DFT results

Formula & Space group & Case & Functional & Remark & ²⁹Si Fermi contact term [MHz] & Axial spin-dipolar term b of the ²⁹Si A-tensor (A∥ = a_iso + 2b) [MHz] \\
\hline
4H-SiC & - & point defect Cd_Si, 4H polytype, charge +1, spin 3/2, on the hexagonal site of Si, about C3v symmetry, nucleus: Si with 4 C at 1.86 to 1.88 Å, 1.86 Å from the atom with the most spin, mean of 3 alike, the lower in isotropic coupling's size of 2 such & PBEsol on HSE06 geometries & the isotropic part lacks core polarization & 4.31 & -0.27 \\
diamond cubic Si & Fd-3m & Au on Si's site next to interstitial Mn, charge +1, spin 3/2, about C3v symmetry, nucleus: Si with 4 Si at 2.33 to 2.36 Å, 6.01 Å from the atom with the most spin, mean of 3 alike & PBEsol on HSE06 geometries & may be spin-contaminated; sensitive to the k-mesh; the isotropic part lacks core polarization & 1.35 & 0.71 \\